Computed values

Au2ScSi in No. 63, (001) surface, d_slab = 6.9 Å by MACE-MPA-0 (machine-learned potential) (remark: doubtful: the cells may differ in a second way, such as a distortion that only some of them made, so their differences needn't come from the stated change) => surface formation energy 1.28 J m⁻²
Zr5AlPb2 in I4/mcm, (101) surface, 7.4 Å film by GGA-PBEsol => surface formation energy 1.70 J m⁻²
Mg2Ge in No. 189, (10-10) surface, d_slab = 6.2 Å by GGA-PBEsol => surface formation energy 0.96 J m⁻²
Ge4C in No. 12, (110) surface, d_slab = 7.2 Å by GGA-PBEsol => surface formation energy 0.94 J m⁻²